Calculated properties

As2Se3 (010) (P2_1/c) covered by HoTl (110) (Pm-3m)
functional: r2SCAN+rVV10
remark: this method failed a lab check: work of separation
work of interfacial separation: 2.22 J/m²

CuGa3P2Te2 (No. 115)
functional: DD-r2SCANH with spin-orbit coupling
computed bandgap: 0.9 eV

BaSnO3 (100) (Pm-3m) covered by NdOCl (001) (P4/nmm)
functional: r2SCAN+rVV10
work of interfacial separation: 0.623 J/m²
d_min (film–substrate): 2.69 Å
interfacial dipole energy: -0.880 eV

PtAs2 (110) (Pa-3)/WSe2 (0001) (P6_3/mmc) interface
functional: r2SCAN+rVV10 with HSE06 band edges
conduction band lineup (PtAs2 measured from WSe2): -0.676 eV

Ru (10-10) (P6_3/mmc) covered by Fe3Si (100) (Fm-3m), lattice match 2
functional: r2SCAN+rVV10
work of interfacial separation: 5.33 J/m²
d_min (film–substrate): 2.45 Å
work function difference (Fe3Si minus Ru): -0.510 eV

ZnGeAs2 (101) (I-42d) covered by Ru2B3 (10-10) (P6_3/mmc)
functional: r2SCAN+rVV10
remark: this method failed a lab check: work of separation
work of interfacial separation: 2.02 J/m²

BP (100) (F-43m)/AgCl (100) (Fm-3m) interface, lattice match 2
functional: r2SCAN+rVV10 with HSE06 band edges
valence band lineup (BP measured from AgCl): 1.12 eV
conduction band lineup (BP measured from AgCl): 0.715 eV

AlP (110) (F-43m)/TlBr (110) (Pm-3m) interface
functional: r2SCAN+rVV10 with HSE06 band edges
valence band lineup (AlP measured from TlBr): 0.682 eV
conduction band lineup (AlP measured from TlBr): 1.10 eV

P6/mmm NbAu2(10-10) on R3m Ga3PO7(11-20)
functional: r2SCAN+rVV10
remark: this method failed a lab check: work of separation
work of interfacial separation: 3.42 J/m²

ZrCl2 (0001) (R3m) covered by CuAu3 (111) (Pm-3m)
functional: r2SCAN+rVV10
remark: this method failed a lab check: work of separation
work of interfacial separation: 0.421 J/m²

Al (110) (Fm-3m)/VFeSb (100) (F-43m) contact, lattice match 4
functional: r2SCAN+rVV10 with HSE06 band edges
remark: this method failed a lab check: a barrier's change between two metals on one substrate
Schottky barrier to the conduction band: 0.577 eV
Schottky barrier to the valence band: 0.868 eV

CdTe (110)–Os interface
functional: r²SCAN
energy per unit interface area: 2.47 J/m²

Cmcm BaPd(010) on F-43m SiC(110)
functional: r2SCAN+rVV10
remark: this method failed a lab check: work of separation
work of interfacial separation: 1.53 J/m²

NiSi (001) (Pnma)/Ba2PCl (10-14) (R-3m) contact, lattice match 2
functional: r2SCAN+rVV10 with HSE06 band edges
remark: this method failed a lab check: a barrier's change between two metals on one substrate
Schottky barrier to the conduction band: 0.682 eV
Schottky barrier to the valence band: 1.13 eV

R-3m BaSiF6(10-10) on Fm-3m CaO(100), fit 2
functional: r2SCAN+rVV10
work of interfacial separation: 0.421 J/m²
d_min (film–substrate): 2.54 Å
interfacial dipole energy: 0.769 eV

monolayer WSi2N4 on Sc(10-10)
functional: r2SCAN+rVV10
W_ad (unrelaxed): 0.380 J/m²
interfacial separation d_int: 2.66 Å
WF of the contact: 3.66 eV
vacuum level change (sheet-covered minus bare surface): -0.745 eV

Fm-3m Al(111) on F-43m AlSb(110)
functional: r2SCAN+rVV10
d_min (film–substrate): 2.61 Å
interfacial dipole energy: -0.266 eV

ZrO2 (111) (Fm-3m)/ZnO (10-10) (P6_3mc) interface
functional: r2SCAN+rVV10 with HSE06 band edges
valence band lineup (ZrO2 measured from ZnO): -0.469 eV
conduction band lineup (ZrO2 measured from ZnO): 2.00 eV

BiOBr (001) (P4/nmm) covered by Al (100) (Fm-3m)
functional: r2SCAN+rVV10
d_min (film–substrate): 3.38 Å
interfacial dipole energy: -0.482 eV

Mo2C (111)–TiN (001) interface
functional: r2SCAN+rVV10
work of separation (WoS): 2.86 J/m²
work of adhesion W_ad (at most 2γ_metal): 2.86 J/m²
angle of contact: 52.9 °
equilibrium interface separation d_eq: 1.72 Å

TiAl3 (001) (I4/mmm)/ZrGeTe4 (010) (Cmc2_1) contact
functional: r2SCAN+rVV10 with HSE06 band edges
remark: this method failed a lab check: a barrier's change between two metals on one substrate
Schottky barrier to the conduction band: 0.216 eV
Schottky barrier to the valence band: 0.422 eV

MnIr (110) (P4/mmm)/BeTe (110) (F-43m) contact
functional: r2SCAN+rVV10 with HSE06 band edges
remark: this method failed a lab check: a barrier's change between two metals on one substrate
Schottky barrier to the conduction band: 1.37 eV
Schottky barrier to the valence band: 1.01 eV

Hf2S (0001) (P6_3/mmc) covered by CoSi2 (111) (Fm-3m), lattice match 2
functional: r2SCAN+rVV10
work of interfacial separation: 3.96 J/m²
d_min (film–substrate): 2.56 Å
work function difference (CoSi2 minus Hf2S): 0.635 eV

1L-AlOCl/1L-PtSTe
functional: r2SCAN+rVV10 with HSE06 band edges
conduction band lineup (AlOCl measured from PtSTe): 2.30 eV

LiCl (100) (Fm-3m) covered by Ar (100) (Fm-3m)
functional: r2SCAN+rVV10
work of interfacial separation: 0.108 J/m²
d_min (film–substrate): 3.73 Å
interfacial dipole energy: -0.0475 eV

W(110) on BaWO4(001) (scheelite structure)
functional: r2SCAN+rVV10 with HSE06 band edges
Schottky barrier to the conduction band: 1.66 eV

Fm-3m NaBr(100) on Pnma Ca2SiO4(100)
functional: r2SCAN+rVV10
work of interfacial separation: 0.682 J/m²
d_min (film–substrate): 2.31 Å
interfacial dipole energy: 1.42 eV

InGaAs2 (100) (P-4m2) [zincblende (110)]/Sr2NBr (10-14) (R-3m) interface, lattice match 2
functional: r2SCAN+rVV10 with HSE06 band edges
valence band lineup (InGaAs2 measured from Sr2NBr): 0.785 eV
conduction band lineup (InGaAs2 measured from Sr2NBr): -1.53 eV

HfZrN2 (No. 123), (001) facet
functional: r²SCAN
specific surface energy: 1.6 J/m²

MgHgSn2P4 (I-4)
functional: HSE06
HSE06 conduction-band complexity factor: 0.9
HSE06 electron effective mass along the lightest direction: 0.10 m₀
HSE06 conduction-band effective mass in the heavy-mass direction: 0.12 m₀
minimum same-k energy spacing from the lowest conduction band to the next near the conduction band minimum in HSE06: 0.95 eV
assured n-type complexity factor calculated with the HSE06 hybrid functional: 0.9
assured conduction-band density of states effective mass at the HSE06 level: 0.10 m₀

Pnma Ni2Ge(001) on P42/nmc ZrO2(100)
functional: r2SCAN+rVV10 with HSE06 band edges
remark: this method failed a lab check: a barrier's change between two metals on one substrate
Schottky barrier to the conduction band: 2.19 eV
Schottky barrier to the valence band: 3.50 eV

Sc2S3 (001) (Fddd)/CaMg2N2 (0001) (P-3m1) interface
functional: r2SCAN+rVV10 with HSE06 band edges
valence band lineup (Sc2S3 measured from CaMg2N2): -0.310 eV
conduction band lineup (Sc2S3 measured from CaMg2N2): -1.68 eV